DFT results

* parallel bilayer of H-WTe2 on ZrS2 in AbC CaC stacking, atomic planes listed from the bottom, A/B/C for anions, layers strained to share one in-plane unit cell: optB86b-vdW (remark: not checked against measurements; rough, as the gap is nearly or fully closed) electrostatic potential step Δφ across the slab (vacuum above minus below) 630.7 mV
* H/Si(100)-(2×1) (1 ML, one H per dimer atom), F atom (in C5HCuF6O2; bonded to C; one of 6 alike) of the adsorbed product of the step Si-H* + Cu(hfac)2 → Si-Cu(hfac)* + Hhfac, adsorption density 0.85 nm⁻²: PBEsol ΔSCF on r²SCAN+rVV10 geometries (remark: its lab check passed, but had no case like this; the product may have lower forms) E$_{B}$(F 1s) (adsorbate-free surface E$_{vac}$ = 0, calibrated to one experimental line) 692.66 eV